Formula & Symmetry & System & Theory & Average lateral strain [%] \\
\hline
Al3P2Sb & I-4m2 & -1% uniaxial strain along [001] & r2SCAN meta-GGA & 0.327 \\